Calculated properties

Q: What does HSE06 give for Rb2SrPtO4 (space group P2/c)?
A: The calculated band gap Eg is 2.78 eV.